First-principles data

dissociation of adsorbed CO into adsorbed C and O atoms on Ir(111) with 3.9 preadsorbed CO per nm², 1.03 nm² cell | rev-vdW-DF2 | breaking C-O bond distance at the TS 1.83 Å | absolute value of the transition-state imaginary frequency, frozen slab 469 1/cm | net Bader charge of the adsorbate at the transition state -0.91 e | ZPE correction to E$_a$,fwd -0.08 eV